Task: estimate the HSE06 result for the point defect Ca(Cr)× in triclinic CaCrO₇P₂ (P-1) (44-atom supercell) (remark: not the ground state).
Answer: calculated largest energy gap near the Fermi level 4.241 eV, calculated energy of the lowest unoccupied state relative to the highest occupied state 4.241 eV, total magnetization of the cell 12 Bohr magnetons and maximum atom-resolved spin moment 3.334 Bohr magnetons